Task: estimate the HSE06 result for CaNiAlSi2 in I-4m2, tetragonal.
Answer: calculated band gap 0.00 eV

Measurements on WSi2 (hexagonal, P6222) find a band gap of 0.4 eV (film, from temperature dependence of resistivity, resistivity versus temperature).
Q: What does r²SCAN+rVV10+SOC give for hexagonal tungsten disilicide in P6_222, hexagonal (remark: doubtful: the gap is so narrow that the bands may be crossed or inverted)?
A: The calculated band gap is 0.10 eV.

Task: estimate the HSE06+D3(BJ) result for VMoSSe3 in P3m1, trigonal.
Answer: calculated band gap 0.39 eV

Task: estimate the HSE06 result for AgCs2AlF6 in Fm-3m, cubic.
Answer: calculated band gap 5.64 eV

Task: estimate the r²SCAN+SOC result for La2Ru2SiGe in Imma, orthorhombic.
Answer: calculated band gap 0.00 eV

Task: estimate the HSE06 result for Ga3PAsBi in Imm2, orthorhombic.
Answer: calculated band gap 0.29 eV

Q: What does vdW-DF-cx give for MgZn2F6 in P-31m, trigonal?
A: The calculated band gap is 4.65 eV.

When V2O5 (Pmmn) is measured, the band gap is 2.17 eV (n-type, bulk oxide).
Task: estimate the evGW0@r²SCAN result for alpha-vanadium pentoxide (uniaxial strain ε = +1.5% along [010]).
Answer: calculated band gap 4.00 eV